Simulation summary

We ran WC on Ti3Co3GeSi2 [#174] (+3% uniaxial strain along [0001]) and found that its density of states within about 0.2 eV of the Fermi level is 0.680 states/eV per atom. When Ti2Ag3Al3 [#47] is calculated with r²SCAN, the density of states within about 0.2 eV of the Fermi level is 0.689 states/eV per atom. We ran N12-SX on Y2Hg2In [P4/mbm] and found that its density of states within about 0.2 eV of the Fermi level is 0.446 states/eV per atom. We ran MS-B86bl on Y3ZrRh4 [#123] (-1% biaxial strain in the (001) plane) (remark: doubtful: the k-mesh, or the interpolation on it, may be too coarse) and found that its density of states within about 0.2 eV of the Fermi level is 0.468 states/eV per atom.